First-principles data

Within HSE06, the PuIn(110) surface (space group P4/mmm, no. 123) (6.6 Å film) is found to have a N(E) within ~0.2 eV of E<sub>F</sub> of 0.507 states/eV per atom, a spin polarization near the Fermi level of 52.19 % and a largest on-site spin moment of 5.336 μ_B.

Cr<sub>3</sub>WMo<sub>2</sub>C<sub>6</sub> (space group P3m1, no. 156) was studied in TM, where its N(E) within ~0.4 eV of E<sub>F</sub> equals 0.302 states/eV per atom.

Within r²SCAN, Ba<sub>2</sub>Zn<sub>2</sub>GeSn (space group P-6m2, no. 187) is found to have a N(E) within ~0.4 eV of E<sub>F</sub> of 0.299 states/eV per atom.

Within r²SCAN+SOC, a neutral vacant In site in Ta<sub>4</sub>InC<sub>2</sub>As (space group P-6m2, no. 187) (32-atom cell, from the pure elements) is found to have a formation energy E<sub>f</sub> of 2.04 eV.